DFT results

With r2SCAN, we obtain for a neutral missing niobium atom (site 1 of 4) in ordered Ta0.125Nb0.875As0.375P0.625 in C2 (32-atom supercell, elemental reference states) a formation energy of 4.29 eV.
With PBEsol, we obtain for a neutral missing nitrogen atom (site 3 of 5) in ordered In0.2Ga0.6Al0.2N in R3m (40-atom supercell, elemental reference states) a formation energy of 3.34 eV.
Calculations on a neutral missing yttrium atom in O1 Y3 in P6322 (24-atom cell, Y-rich growth conditions) with HSE06 (remark: doubtful: it includes the strain energy of another functional's geometry) yield a formation energy of 1.83 eV.
With PBEsol, we obtain for neutral carbon on the silicon site (site 2 of 3) in C5 Nb1 Si3 W1 in P3m1 (40-atom supercell, elemental reference states) a formation energy of 4.17 eV.
With MACE-MPA-0 (machine-learned potential), we obtain for a neutral missing scandium atom (site 2 of 3) in Sc5 Si1 Te5 in P-1 (33-atom supercell, elemental reference states) a formation energy of 2.94 eV.
Calculations on a neutral Ni-on-Hf antisite in HfNi4Al3 in R-3m (32-atom cell, from the pure elements) with r2SCAN yield a formation energy of 1.17 eV.
Calculations on a neutral missing zirconium atom (17-fold site) in Ge3 O1 Zr5 in P63/mcm (36-atom supercell, elemental reference states) with r2SCAN yield a formation energy of 2.63 eV.
With SCAN+rVV10, we obtain for a neutral oxygen interstitial defect in ordered SnS0.2Te0.8 in C2/m (30-atom supercell, elemental reference states) (remark: doubtful: it includes the strain energy of another functional's geometry) a formation energy of -1.43 eV.
With HSE06, we obtain for a neutral missing antimony atom (site 1 of 4) in Al3 P1 Sb2 in Pm (48-atom supercell, elemental reference states) (remark: doubtful: it includes the strain energy of another functional's geometry) a formation energy of 3.40 eV.
With SevenNet-0 (machine-learned potential), we obtain for a neutral missing platinum atom (next to 12 Pt) in Ag1 Pt7 in Fm-3m (32-atom cell, Ag-rich growth conditions) a formation energy of 1.27 eV.
Calculations on a neutral H interstitial in Ti2RuAl3 in P63/mmc (36-atom cell, from the pure elements) with r2SCAN+SOC yield a formation energy of -0.11 eV.
With r2SCAN, we obtain for a neutral missing copper atom (4-fold site) in Cu3 Mn3 Se8 in R-3m (28-atom supercell, elemental reference states) a formation energy of 0.74 eV.
Calculations on a neutral missing barium atom (8-fold site) in ordered Ba1.5Ca0.5Mg in P4/mmm (24-atom supercell, elemental reference states) with PBEsol yield a formation energy of 1.51 eV.
Calculations on neutral scandium on the bismuth site in Bi1 Sc4 Se3 in Pmmm (32-atom supercell, elemental reference states) with r2SCAN yield a formation energy of 3.29 eV.
With PBEsol, we obtain for a neutral missing zinc atom (next to 4 Ir, 1 Sr and 5 Zn) in Ir5 Sr1 Zn7 in C2 (26-atom supercell, elemental reference states) a formation energy of 1.37 eV.
With MACE-MPA-0 (machine-learned potential), we obtain for a neutral Ir vacancy (next to 2 Co, 8 Ir and 2 Ni) in Ir6CoNi in C2/m (32-atom cell, from the pure elements) a formation energy of 2.11 eV.
With PET-MAD-S 1.6+D3(BJ) (machine-learned potential), we obtain for a neutral missing cadmium atom in Ba2 Bi2 Cd1 in Cmc21 (30-atom supercell, elemental reference states) a formation energy of 1.48 eV.
With SCAN+rVV10, we obtain for a neutral missing scandium atom (4-fold site) in Cu1 S8 Sc4 Y1 in R3m (28-atom supercell, elemental reference states) (remark: doubtful: it includes the strain energy of another functional's geometry) a formation energy of 7.72 eV.
Calculations on a neutral missing ruthenium atom in Al5 Mo2 Ru1 in P4/mmm (32-atom supercell, elemental reference states) with TPSS (remark: doubtful: it includes the strain energy of another functional's geometry) yield a formation energy of 0.55 eV.
Calculations on neutral titanium on the nickel site in In1 Ni1 Ti1 Zn1 in F-43m (32-atom supercell, elemental reference states) with r2SCAN yield a formation energy of 0.89 eV.
With BEEF-vdW, we obtain for a neutral Sb-on-Ni antisite in Ni3AuSb8 in R-3 (48-atom cell, from the pure elements) (remark: doubtful: it includes the strain energy of another functional's geometry) a formation energy of 2.10 eV.
Calculations on a neutral native nitrogen interstitial in Ga1 Hf3 N1 in Cmcm (30-atom supercell, elemental reference states) with PET-OMAD-S (machine-learned potential) yield a formation energy of -1.64 eV.
Calculations on a neutral carbon interstitial defect in Ag1 Hf2 Pd3 in P4mm (24-atom supercell, elemental reference states) with HSE06 (remark: doubtful: it includes the strain energy of another functional's geometry) yield a formation energy of 1.44 eV.
With BEEF-vdW, we obtain for a neutral missing platinum atom in Cu2 Pt1 Rh1 in P4/mmm (32-atom supercell, elemental reference states) (remark: doubtful: it includes the strain energy of another functional's geometry) a formation energy of 1.08 eV.